With PBEsol, we obtain for RbCdSbBr3Cl3 in No. 1 (+0.8% uniaxial strain along [100]) a strain energy of 0.090 meV per atom and a uniaxial stress (+ tensile, − compressive) of 0.102 GPa.